r2SCAN+U predicts that CsCaUCl₆ in P-31c, No. 163 has an electron mass (in the ab plane) of 7.8 m_e.